DFT results

RPBE run on (100)-oriented B2 Co1 W2 surface [Immm], thickness t = 7.9 Å finished: work function = 4.32 eV
DFT-LDA run on Cu1 O2 Sn1 [Cm], atomically thin sheet, 2 monolayers finished: work function = 4.82 eV
PBE+D3(BJ) run on ordered SnS0.25Se1.75 [P3m1] finished: calculated widest gap near the Fermi level = 0.421 eV, calculated gap between filled and empty levels = 0.421 eV
GGA-PBEsol run on Mo2 Pd1 Pt3 [Pmm2] finished: volume = 14.8 Å³/atom